Computed values

| crystal | system | functional | remark | energy change on moving the solute from a substitutional site in bulk Cu to its most stable site on either fracture surface [eV] |
|---|---|---|---|---|
| F at the Σ17 (410)[001] symmetric tilt grain boundary in fcc Cu | one solute atom per 0.79 nm² | r²SCAN | not checked against measurements | -2.79 |